Simulation summary

compound & symmetry & method & result \\
\hline
La3ThO6I & C2/m & HSE06 & theoretical band gap E_g 4.27 eV \\
Ce7Y2Pt2Pa2O24 & Immm & r2SCAN+U & magnetic moment per atom 0.00 μB/atom \\